First-principles data

cubic W (Im$\bar{3}$m), indium replacing tungsten at the 71-degree mixed (1/2)⟨111⟩ dislocation, Burgers vector 1/2⟨111⟩, line along ⟨111⟩, glide plane (110), one defect per 8.2 Å of line by RPBE on PBEsol geometries (remark: the same calculation in r2SCAN missed its lab check) => segregation energy to the dislocation, sign chosen so that positive means attraction 1.18 eV
gas-phase dissociative electron attachment e⁻ + PMe2(OiPr) → PMe2⁻ + OiPr by PBE0-D3(BJ)//ωB97X-D3(BJ) (remark: not checked against measurements) => minimum energy thermochemically required for the reaction at 0 K 2.99 eV